{"compound": "bare monoclinic-phase HfO2 (001) substrate", "system": "N atom (bonded to N, and to O and Hf of the surface) of intact adsorbed N2O, surface coverage 0.95 nm⁻²", "method": "HSE06 ΔSCF on r2SCAN+rVV10 geometries", "remark": "not checked against measurements; the surface is metastable, as it has a lower form; less sure, as electrons probably drifted into a level that the hole pulls down", "N 1s binding energy minus that of N bonded to N in gaseous N2O [eV]": -1.49}